First-principles data

When Y2Sb (space group I4/mmm, no. 139) is calculated with r2SCAN+rVV10, the field gradient Vzz (Sb) is 0.76 ×10²¹ V/m², the field gradient's asymmetry (Sb) is 0.00, the quadrupole coupling size (Sb) is 9.98 MHz and the highest NQR line (Sb) is 2.99 MHz.

We ran r2SCAN+U on Ag3UI2Cl6 (space group C2/m, no. 12) and found that its net moment is 0.08 μB per atom.

We ran DFT-r2SCAN on Mn4Ni4GeSi3 (space group Pm, no. 6) and found that its field gradient Vzz (Ge) is 1.85 ×10²¹ V/m², its field gradient's asymmetry (Ge) is 0.21, its quadrupole coupling size (Ge) is 8.78 MHz and its highest NQR line (Ge) is 1.46 MHz.

We ran DFT-r2SCAN on CoTeSe2 (space group C2/m, no. 12) and found that its nearest neighbours (Co–Se) is 2.38 Å and its nearest neighbours (Te–Se) is 2.78 Å.